WNa₅SbSe₈ (P-4, no. 81) was studied in r²SCAN+rVV10, where its net moment equals 0.00 μB per atom.
RhPd3SnTe (Pmn21) was studied in r²SCAN+rVV10, where its net moment equals 0.00 μB per atom.
Within r²SCAN, Re₄Ta₄C (P4/mmm, no. 123) is found to have a net moment of 0.00 μB per atom.
Pd₆AgYO₈ (Pm-3, no. 200) was studied in r²SCAN, where its net moment equals 0.00 μB per atom.
Within PBEsol, Ag₂Zr₅H₈ (I4/mmm, no. 139) is found to have a net moment of 0.00 μB per atom.
Nd2MgPd2 (P4/mbm) was studied in r²SCAN (remark: 4f moments left out), where its net moment equals 0.00 μB per atom.
Within r²SCAN, TaLaO₄ (I4₁/a, no. 88) is found to have a net moment of 0.00 μB per atom.
Within r²SCAN, palladseite (Pd₁₇Se₁₅) is found to have a net moment of 0.00 μB per atom.
Mn2Cu2Sn3 (Pnma) was studied in r²SCAN (remark: the magnetic order is undecided), where its net moment equals 0.48 μB per atom.
GaFe₁₁Y (P4/nmm, no. 129) was studied in r²SCAN, where its net moment equals 2.26 μB per atom.
Within r²SCAN, PtCaSi (P2₁3, no. 198) is found to have a net moment of 0.00 μB per atom.
InPaN2 (R3m) was studied in r²SCAN, where its net moment equals 0.00 μB per atom.
Within r²SCAN, Zn₅O₄F₂ (Pmn2₁, no. 31) is found to have a net moment of 0.00 μB per atom.
Within r²SCAN, Ba2Pt4CuSb3 (C2) is found to have a net moment of 0.00 μB per atom.
Within r²SCAN, PtW₈Ta (P4/nmm, no. 129) is found to have a net moment of 0.00 μB per atom.
Within PBEsol, AgAl2O4 (P21/m) is found to have a net moment of 0.00 μB per atom.
CuNO₃ (Cc, no. 9) was studied in r²SCAN+U+rVV10, where its net moment equals 0.00 μB per atom.
GaNi₆Fe₅ (P-3m1, no. 164) was studied in r²SCAN, where its net moment equals 1.51 μB per atom.
Zr₈K₃O₈N₄ (P-3m1, no. 164) was studied in r²SCAN, where its net moment equals 0.00 μB per atom.
MoTaC₂ (P6₃/mmc, no. 194) was studied in PBEsol, where its net moment equals 0.00 μB per atom.
Within r²SCAN+rVV10, Al₂SbAsO₈ (P2, no. 3) is found to have a net moment of 0.00 μB per atom.
Be₄ZnO₅ (Cmc2₁, no. 36) was studied in HSEsol, where its net moment equals 0.00 μB per atom.
SnBeCuLiS₄ (I-4, no. 82) was studied in HSE06, where its net moment equals 0.00 μB per atom.
Within HSEsol, TlAg4Zn8Al3Te16 (P-4m2) is found to have a net moment of 0.00 μB per atom.